Relaxed structures from a DFT study of Na on Ga's site at the threading edge (a-type) dislocation in GaN (P63mc)

They can include metastable forms and reference structures, such as a clean host or a free molecule. Learned potentials proposed many of the starting structures, and made any amorphous part.

The defect in the dipole's cell (Ga339N340Na, charge -2), relaxed in r2SCAN:
680
Lattice="27.1075 0 -0.0001 1.6682 27.6389 -0.0003 0 0 10.3674" pbc="T T T"
Ga 22.829 0.225 0.001
Ga 16.079 0.317 0.005
Ga 26.224 0.367 0
Ga 2.527 0.548 0.001
Ga 12.688 0.505 0.002
Ga 5.926 0.697 0.001
Ga 9.293 0.683 0.001
Ga 17.825 2.938 -0.001
Ga 24.472 2.963 -0.001
Ga 0.735 3.103 -0.001
Ga 14.474 3.083 0.001
Ga 4.153 3.297 0
Ga 11.073 3.286 0
Ga 7.616 3.462 0.002
Ga 18.031 8.425 0
Ga 21.159 8.375 -0.001
Ga 24.295 8.412 -0.001
Ga 27.403 8.538 0
Ga 14.941 8.559 0.001
Ga 3.321 8.751 0
Ga 11.93 8.77 0
Ga 25.76 11.262 -0.001
Ga 4.542 17.358 0
Ga 7.628 17.419 0.001
Ga 10.713 17.378 0
Ga 23.975 19.645 0.011
Ga 2.913 20.071 -0.001
Ga 6.049 20.162 0
Ga 9.197 20.175 0
Ga 24.826 22.507 0.016
Ga 28.173 22.712 0
Ga 7.612 22.911 -0.001
Ga 5.938 25.59 -0.001
Ga 9.265 25.628 0
Ga 21.201 19.157 0.093
N 18.029 8.433 1.949
N 21.159 8.378 1.948
N 24.297 8.417 1.948
N 27.408 8.55 1.947
N 14.935 8.575 1.948
N 3.329 8.773 1.94
N 11.92 8.792 1.94
N 6.148 9.176 1.892
N 9.106 9.186 1.891
N 19.635 11.18 1.938
N 22.701 11.164 1.938
N 16.598 11.319 1.941
N 25.752 11.276 1.939
N 1.642 11.502 1.94
N 13.608 11.538 1.94
N 4.575 11.806 1.926
N 10.678 11.824 1.925
N 7.626 11.935 1.921
N 21.172 13.919 1.922
N 18.159 14.048 1.929
N 24.2 13.99 1.926
N 27.176 14.237 1.936
N 15.187 14.293 1.938
N 3.041 14.496 1.935
N 12.213 14.526 1.936
N 6.085 14.646 1.935
N 9.169 14.655 1.935
N 19.695 16.735 1.908
N 22.677 16.665 1.899
N 16.759 17.045 1.932
N 25.61 16.965 1.928
N 1.488 17.213 1.936
N 13.766 17.258 1.937
N 4.536 17.368 1.94
N 7.627 17.426 1.942
N 10.717 17.389 1.941
N 21.221 19.447 1.876
N 23.958 19.702 1.927
N 18.429 19.781 1.925
N 26.942 19.921 1.927
N 15.414 19.981 1.932
N 2.916 20.072 1.941
N 12.327 20.112 1.944
N 6.049 20.16 1.946
N 9.196 20.174 1.947
N 19.465 0.163 1.966
N 22.829 0.192 1.97
N 16.082 0.283 1.971
N 26.229 0.338 1.964
N 2.528 0.517 1.965
N 12.683 0.48 1.968
N 5.926 0.677 1.971
N 9.289 0.666 1.971
N 17.825 2.922 1.965
N 21.142 2.883 1.963
N 24.473 2.939 1.964
N 0.739 3.076 1.964
N 14.472 3.057 1.967
N 4.154 3.267 1.969
N 11.07 3.259 1.971
N 7.614 3.455 1.984
N 19.522 5.625 1.959
N 22.779 5.624 1.958
N 16.257 5.707 1.961
N 26.059 5.703 1.96
N 2.278 5.861 1.964
N 12.947 5.869 1.966
N 5.693 6.134 1.976
N 9.54 6.143 1.977
N 24.777 22.483 1.967
N 17.492 22.565 1.961
N 28.159 22.689 1.954
N 4.348 22.831 1.953
N 14.136 22.768 1.956
N 7.612 22.897 1.955
N 10.865 22.877 1.956
N 19.392 25.121 1.975
N 22.834 25.062 1.977
N 26.286 25.239 1.961
N 15.958 25.347 1.962
N 2.579 25.423 1.959
N 12.587 25.533 1.962
N 5.938 25.568 1.961
N 9.262 25.61 1.963
N 21.119 22.253 2.355
Ga 22.651 18.478 2.549
Ga 19.209 21.538 2.546
Ga 19.475 2.004 2.592
Ga 22.812 2.03 2.594
Ga 16.126 2.12 2.595
Ga 26.183 2.168 2.594
Ga 12.737 2.317 2.597
Ga 2.48 2.351 2.596
Ga 5.911 2.532 2.6
Ga 9.316 2.521 2.6
Ga 21.148 4.719 2.593
Ga 17.871 4.759 2.593
Ga 24.433 4.773 2.593
Ga 0.649 4.905 2.594
Ga 14.566 4.891 2.594
Ga 4.042 5.099 2.599
Ga 11.188 5.094 2.599
Ga 7.617 5.316 2.637
Ga 16.434 7.543 2.595
Ga 19.577 7.463 2.594
Ga 22.739 7.461 2.593
Ga 25.896 7.537 2.595
Ga 1.904 7.68 2.596
Ga 13.337 7.69 2.596
Ga 4.923 7.892 2.596
Ga 10.33 7.902 2.596
Ga 21.163 10.212 2.591
Ga 18.077 10.269 2.592
Ga 24.257 10.251 2.592
Ga 15.034 10.416 2.593
Ga 27.319 10.387 2.593
Ga 3.212 10.612 2.591
Ga 12.044 10.634 2.59
Ga 6.13 10.966 2.59
Ga 9.128 10.975 2.59
Ga 19.634 13.008 2.585
Ga 22.702 12.99 2.585
Ga 25.751 13.109 2.588
Ga 16.607 13.157 2.588
Ga 1.631 13.346 2.588
Ga 13.63 13.386 2.588
Ga 4.599 13.619 2.592
Ga 10.661 13.637 2.592
Ga 7.63 13.735 2.592
Ga 21.169 15.733 2.573
Ga 24.217 15.812 2.577
Ga 18.149 15.879 2.579
Ga 15.202 16.146 2.585
Ga 27.172 16.084 2.584
Ga 3.05 16.327 2.59
Ga 12.211 16.358 2.59
Ga 6.094 16.466 2.592
Ga 9.166 16.475 2.592
Ga 19.741 18.565 2.558
Ga 25.515 18.821 2.573
Ga 16.864 18.907 2.577
Ga 1.41 19.054 2.585
Ga 13.842 19.101 2.585
Ga 4.501 19.199 2.589
Ga 10.751 19.221 2.59
Ga 7.626 19.256 2.591
Ga 23.037 21.434 2.632
Ga 26.525 21.725 2.571
Ga 15.765 21.8 2.564
Ga 2.733 21.898 2.581
Ga 12.478 21.943 2.584
Ga 5.995 21.992 2.587
Ga 9.235 22.007 2.588
Ga 21.101 24.139 2.612
Ga 24.592 24.305 2.58
Ga 17.634 24.39 2.575
Ga 28.022 24.513 2.584
Ga 14.241 24.599 2.584
Ga 4.286 24.663 2.587
Ga 7.608 24.733 2.589
Ga 10.912 24.713 2.588
Ga 22.81 26.91 2.592
Ga 19.425 26.971 2.583
Ga 26.22 27.067 2.591
Ga 16.019 27.179 2.591
Ga 2.525 27.252 2.591
Ga 5.921 27.408 2.592
Ga 12.626 27.373 2.592
Ga 9.274 27.455 2.593
Ga 7.63 8.449 2.719
N 16.441 7.542 4.54
N 19.579 7.466 4.541
N 22.739 7.465 4.541
N 25.89 7.537 4.539
N 1.887 7.672 4.535
N 13.356 7.681 4.536
N 4.89 7.868 4.525
N 10.366 7.876 4.525
N 7.631 8.158 4.512
N 21.163 10.203 4.533
N 24.263 10.24 4.533
N 18.072 10.257 4.534
N 15.028 10.398 4.534
N 27.328 10.369 4.533
N 3.225 10.59 4.53
N 12.035 10.613 4.53
N 6.146 10.922 4.508
N 9.115 10.932 4.507
N 19.626 12.989 4.523
N 22.708 12.972 4.522
N 16.594 13.135 4.527
N 25.77 13.084 4.525
N 1.655 13.316 4.529
N 13.613 13.359 4.531
N 4.619 13.592 4.524
N 10.645 13.611 4.524
N 7.631 13.711 4.521
N 21.166 15.707 4.503
N 24.237 15.779 4.508
N 18.137 15.857 4.513
N 27.201 16.043 4.523
N 15.186 16.115 4.527
N 3.07 16.301 4.529
N 12.196 16.333 4.53
N 6.103 16.448 4.53
N 9.161 16.457 4.531
N 22.681 18.42 4.463
N 19.732 18.54 4.48
N 25.569 18.749 4.505
N 16.849 18.869 4.519
N 1.435 19.027 4.53
N 13.829 19.077 4.533
N 4.512 19.187 4.536
N 7.628 19.247 4.538
N 10.744 19.208 4.537
N 18.988 21.566 4.535
N 26.597 21.726 4.537
N 15.705 21.8 4.533
N 2.755 21.904 4.542
N 12.46 21.945 4.544
N 6 21.998 4.545
N 9.231 22.011 4.545
N 17.593 24.453 4.549
N 28.034 24.547 4.549
N 19.476 2.045 4.558
N 22.816 2.064 4.558
N 16.116 2.171 4.557
N 26.187 2.204 4.555
N 2.483 2.387 4.559
N 12.729 2.358 4.561
N 9.31 2.548 4.57
N 5.913 2.558 4.569
N 21.15 4.742 4.551
N 17.873 4.783 4.552
N 24.434 4.795 4.551
N 0.645 4.93 4.552
N 14.568 4.919 4.554
N 4.038 5.127 4.562
N 11.189 5.122 4.563
N 7.614 5.329 4.596
N 23.352 21.363 4.552
N 21.032 24.307 4.604
N 24.607 24.346 4.555
N 14.221 24.628 4.55
N 4.292 24.689 4.55
N 10.904 24.732 4.551
N 7.608 24.752 4.551
N 22.812 26.955 4.566
N 19.401 27.063 4.552
N 26.228 27.109 4.556
N 16.001 27.231 4.557
N 2.532 27.292 4.554
N 5.925 27.438 4.558
N 12.615 27.406 4.559
N 9.271 27.48 4.559
Ga 23.984 19.659 5.119
Ga 24.8 22.481 5.129
Ga 19.458 0.184 5.189
Ga 22.816 0.206 5.185
Ga 16.076 0.324 5.187
Ga 26.22 0.364 5.184
Ga 2.525 0.547 5.184
Ga 12.685 0.509 5.185
Ga 5.926 0.696 5.185
Ga 9.292 0.683 5.185
Ga 17.826 2.939 5.184
Ga 21.141 2.897 5.184
Ga 24.467 2.955 5.183
Ga 0.733 3.101 5.183
Ga 14.474 3.083 5.184
Ga 4.153 3.297 5.183
Ga 11.073 3.287 5.184
Ga 7.616 3.462 5.185
Ga 19.524 5.632 5.182
Ga 22.776 5.632 5.182
Ga 16.263 5.714 5.181
Ga 26.052 5.712 5.18
Ga 2.269 5.871 5.176
Ga 12.957 5.877 5.176
Ga 5.696 6.157 5.172
Ga 9.542 6.167 5.173
Ga 18.031 8.427 5.183
Ga 21.159 8.376 5.183
Ga 24.295 8.412 5.183
Ga 27.403 8.537 5.184
Ga 14.942 8.562 5.184
Ga 3.321 8.751 5.183
Ga 11.931 8.771 5.183
Ga 6.18 9.12 5.163
Ga 9.077 9.13 5.162
Ga 19.631 11.173 5.182
Ga 22.703 11.157 5.181
Ga 16.592 11.307 5.182
Ga 25.76 11.263 5.182
Ga 1.653 11.48 5.181
Ga 13.602 11.518 5.181
Ga 4.595 11.779 5.178
Ga 10.661 11.797 5.178
Ga 7.628 11.912 5.177
Ga 21.17 13.914 5.176
Ga 18.151 14.043 5.177
Ga 24.21 13.978 5.178
Ga 27.194 14.215 5.177
Ga 15.176 14.277 5.178
Ga 3.059 14.476 5.181
Ga 12.2 14.507 5.181
Ga 6.094 14.632 5.182
Ga 9.164 14.641 5.182
Ga 19.693 16.735 5.17
Ga 22.686 16.652 5.168
Ga 25.628 16.94 5.167
Ga 16.755 17.036 5.173
Ga 1.497 17.195 5.178
Ga 13.763 17.243 5.181
Ga 4.542 17.358 5.183
Ga 7.629 17.419 5.184
Ga 10.716 17.378 5.184
Ga 18.44 19.777 5.171
Ga 26.934 19.907 5.172
Ga 15.429 19.973 5.18
Ga 2.913 20.071 5.18
Ga 12.336 20.108 5.182
Ga 6.05 20.162 5.183
Ga 9.2 20.174 5.184
Ga 17.413 22.606 5.177
Ga 28.163 22.707 5.164
Ga 4.348 22.848 5.178
Ga 14.133 22.783 5.176
Ga 7.613 22.91 5.181
Ga 10.868 22.888 5.181
Ga 22.808 25.072 5.206
Ga 19.34 25.223 5.208
Ga 26.265 25.26 5.182
Ga 15.957 25.38 5.184
Ga 2.571 25.451 5.181
Ga 5.937 25.589 5.182
Ga 9.265 25.627 5.183
Ga 12.592 25.552 5.182
Ga 21.249 19.266 5.294
Ga 20.604 22.511 5.263
N 22.825 0.186 7.15
N 26.23 0.338 7.147
N 2.529 0.519 7.148
N 17.825 2.925 7.149
N 21.143 2.883 7.147
N 24.472 2.937 7.146
N 0.739 3.076 7.147
N 14.465 3.068 7.149
N 19.522 5.627 7.142
N 22.779 5.624 7.142
N 16.256 5.709 7.145
N 26.059 5.703 7.143
N 2.278 5.861 7.148
N 12.945 5.873 7.149
N 18.029 8.434 7.132
N 21.16 8.379 7.132
N 24.297 8.417 7.132
N 27.408 8.549 7.131
N 14.935 8.576 7.132
N 3.329 8.771 7.123
N 11.919 8.794 7.123
N 6.148 9.175 7.075
N 9.106 9.187 7.074
N 19.635 11.183 7.122
N 22.701 11.165 7.121
N 16.599 11.321 7.124
N 25.753 11.274 7.123
N 1.644 11.497 7.123
N 13.608 11.538 7.123
N 4.576 11.804 7.109
N 10.678 11.824 7.109
N 7.626 11.935 7.104
N 21.173 13.926 7.107
N 24.201 13.988 7.11
N 18.161 14.055 7.112
N 27.182 14.225 7.118
N 15.186 14.292 7.12
N 3.043 14.493 7.119
N 12.212 14.525 7.119
N 6.087 14.644 7.118
N 9.169 14.654 7.118
N 22.682 16.672 7.086
N 19.698 16.757 7.091
N 25.631 16.933 7.105
N 16.754 17.044 7.112
N 1.495 17.206 7.119
N 13.763 17.256 7.121
N 4.54 17.366 7.123
N 7.628 17.425 7.125
N 10.716 17.388 7.124
N 21.24 19.499 7.096
N 24.044 19.591 7.054
N 18.396 19.783 7.087
N 26.97 19.912 7.116
N 15.397 19.983 7.119
N 2.931 20.074 7.123
N 12.32 20.112 7.126
N 6.054 20.161 7.129
N 9.195 20.174 7.13
N 20.603 22.46 7.131
N 24.926 22.503 7.103
N 17.36 22.601 7.123
N 28.208 22.702 7.124
N 4.362 22.836 7.134
N 14.101 22.776 7.132
N 7.613 22.899 7.137
N 10.855 22.879 7.137
N 26.293 25.239 7.146
N 2.585 25.428 7.141
N 15.928 25.368 7.146
N 12.577 25.539 7.145
N 5.94 25.57 7.144
N 9.259 25.613 7.146
N 19.458 0.163 7.156
N 16.062 0.313 7.15
N 12.674 0.49 7.151
N 5.925 0.679 7.154
N 9.286 0.669 7.155
N 4.154 3.268 7.152
N 11.067 3.263 7.154
N 7.613 3.457 7.167
N 5.693 6.134 7.159
N 9.539 6.145 7.16
N 22.841 25.036 7.158
N 19.296 25.21 7.154
Ga 22.651 18.485 7.734
Ga 19.743 18.603 7.73
Ga 19.477 2.007 7.779
Ga 22.811 2.027 7.778
Ga 16.116 2.138 7.782
Ga 26.183 2.169 7.778
Ga 12.733 2.325 7.781
Ga 2.481 2.352 7.78
Ga 5.911 2.533 7.783
Ga 9.314 2.524 7.784
Ga 21.148 4.72 7.777
Ga 17.872 4.761 7.778
Ga 24.433 4.772 7.777
Ga 0.648 4.905 7.778
Ga 14.563 4.897 7.779
Ga 4.042 5.099 7.783
Ga 11.186 5.097 7.783
Ga 7.616 5.318 7.821
Ga 16.434 7.545 7.778
Ga 19.577 7.464 7.777
Ga 22.739 7.461 7.777
Ga 25.896 7.537 7.778
Ga 1.904 7.68 7.78
Ga 13.336 7.693 7.78
Ga 4.923 7.892 7.78
Ga 10.33 7.903 7.78
Ga 21.163 10.213 7.775
Ga 18.078 10.271 7.776
Ga 24.257 10.252 7.776
Ga 15.035 10.418 7.776
Ga 27.319 10.386 7.777
Ga 3.214 10.609 7.774
Ga 12.044 10.634 7.774
Ga 6.13 10.965 7.774
Ga 9.129 10.975 7.774
Ga 19.635 13.011 7.768
Ga 22.701 12.992 7.768
Ga 25.752 13.106 7.771
Ga 16.61 13.16 7.77
Ga 1.636 13.338 7.772
Ga 13.63 13.385 7.772
Ga 4.602 13.617 7.776
Ga 10.661 13.637 7.776
Ga 7.63 13.734 7.776
Ga 21.167 15.743 7.755
Ga 24.218 15.808 7.76
Ga 18.153 15.89 7.758
Ga 15.2 16.143 7.768
Ga 27.189 16.063 7.769
Ga 3.057 16.323 7.774
Ga 12.209 16.356 7.774
Ga 6.097 16.464 7.776
Ga 9.166 16.474 7.776
Ga 25.584 18.756 7.768
Ga 16.848 18.901 7.765
Ga 1.438 19.045 7.77
Ga 13.831 19.097 7.771
Ga 4.511 19.197 7.774
Ga 10.747 19.22 7.774
Ga 7.628 19.255 7.775
Ga 23.667 21.27 7.84
Ga 18.977 21.579 7.781
Ga 26.648 21.729 7.765
Ga 15.701 21.808 7.771
Ga 2.763 21.9 7.767
Ga 12.459 21.944 7.769
Ga 6.001 21.992 7.771
Ga 9.231 22.007 7.772
Ga 20.995 24.206 7.811
Ga 24.607 24.309 7.775
Ga 17.59 24.415 7.773
Ga 28.035 24.521 7.769
Ga 14.224 24.605 7.771
Ga 4.29 24.666 7.771
Ga 7.608 24.735 7.773
Ga 10.906 24.715 7.773
Ga 22.805 26.897 7.786
Ga 19.394 27.013 7.799
Ga 26.221 27.07 7.774
Ga 16.008 27.196 7.778
Ga 2.527 27.256 7.775
Ga 5.922 27.41 7.776
Ga 12.621 27.378 7.776
Ga 9.273 27.457 7.776
Ga 7.63 8.448 7.903
N 22.69 18.417 9.646
N 19.682 18.492 9.647
N 19.476 2.05 9.742
N 22.826 2.079 9.74
N 16.112 2.173 9.744
N 26.191 2.208 9.739
N 2.485 2.388 9.743
N 12.728 2.356 9.746
N 21.15 4.744 9.735
N 17.872 4.784 9.736
N 24.437 4.8 9.734
N 0.646 4.932 9.736
N 14.567 4.919 9.738
N 4.039 5.127 9.745
N 11.188 5.122 9.748
N 16.441 7.541 9.724
N 19.579 7.466 9.725
N 22.739 7.465 9.724
N 25.891 7.539 9.723
N 1.888 7.672 9.718
N 13.354 7.68 9.719
N 4.89 7.868 9.709
N 10.365 7.875 9.709
N 7.631 8.158 9.696
N 21.164 10.202 9.717
N 24.263 10.24 9.717
N 18.072 10.255 9.717
N 15.025 10.395 9.717
N 27.329 10.369 9.717
N 3.225 10.59 9.714
N 12.033 10.611 9.714
N 6.146 10.922 9.692
N 9.114 10.932 9.691
N 19.625 12.985 9.706
N 22.709 12.97 9.706
N 16.587 13.127 9.71
N 25.771 13.083 9.709
N 1.655 13.316 9.714
N 13.608 13.354 9.714
N 4.619 13.592 9.708
N 10.643 13.61 9.708
N 7.63 13.711 9.704
N 21.165 15.7 9.686
N 18.12 15.836 9.693
N 24.242 15.775 9.691
N 27.202 16.042 9.709
N 15.172 16.101 9.711
N 3.071 16.301 9.713
N 12.191 16.331 9.715
N 6.102 16.448 9.714
N 9.158 16.457 9.715
N 25.563 18.748 9.702
N 16.811 18.83 9.704
N 1.436 19.027 9.714
N 13.815 19.073 9.717
N 4.511 19.186 9.72
N 7.626 19.246 9.722
N 10.739 19.207 9.721
N 23.469 21.35 9.683
N 18.843 21.466 9.691
N 26.619 21.734 9.728
N 15.673 21.803 9.735
N 2.761 21.905 9.728
N 12.448 21.946 9.73
N 6 21.998 9.729
N 9.227 22.012 9.73
N 17.604 24.441 9.742
N 24.616 24.353 9.74
N 21.089 24.47 9.693
N 28.04 24.549 9.733
N 14.22 24.63 9.737
N 4.294 24.689 9.734
N 10.903 24.733 9.736
N 7.608 24.753 9.735
N 22.844 27.002 9.749
N 26.236 27.117 9.739
N 16.001 27.228 9.744
N 2.535 27.294 9.738
N 5.926 27.439 9.742
N 12.614 27.407 9.743
N 9.271 27.48 9.743
N 9.309 2.549 9.754
N 5.913 2.558 9.753
N 7.614 5.329 9.78
N 19.388 27.069 9.76
Na 21.142 22.196 10.242
Ga 6.18 9.12 10.346
Ga 9.077 9.13 10.346
Ga 22.689 16.64 10.35
Ga 18.4 19.759 10.346
Ga 19.46 0.179 10.36
Ga 21.142 2.897 10.366
Ga 19.524 5.631 10.366
Ga 22.777 5.632 10.365
Ga 16.263 5.713 10.364
Ga 26.054 5.715 10.364
Ga 2.27 5.872 10.36
Ga 12.957 5.877 10.36
Ga 5.696 6.157 10.356
Ga 9.542 6.166 10.357
Ga 19.63 11.169 10.365
Ga 22.704 11.155 10.365
Ga 16.589 11.301 10.366
Ga 1.653 11.481 10.365
Ga 13.6 11.515 10.364
Ga 4.595 11.779 10.362
Ga 10.66 11.797 10.362
Ga 7.628 11.912 10.361
Ga 21.17 13.907 10.359
Ga 18.145 14.029 10.36
Ga 24.211 13.975 10.362
Ga 27.194 14.214 10.363
Ga 15.171 14.269 10.362
Ga 3.059 14.476 10.365
Ga 12.198 14.505 10.365
Ga 6.094 14.631 10.366
Ga 9.163 14.641 10.366
Ga 19.673 16.702 10.35
Ga 25.629 16.937 10.361
Ga 16.74 17.018 10.357
Ga 1.497 17.195 10.364
Ga 13.759 17.241 10.363
Ga 26.935 19.908 10.358
Ga 15.419 19.972 10.355
Ga 12.33 20.109 10.366
Ga 17.458 22.574 10.356
Ga 4.351 22.849 10.366
Ga 14.125 22.783 10.364
Ga 10.864 22.889 10.366
Ga 22.782 25.105 10.356
Ga 19.419 25.161 10.361
Ga 26.268 25.267 10.364
Ga 15.974 25.368 10.364
Ga 2.573 25.453 10.366
Ga 12.594 25.553 10.366
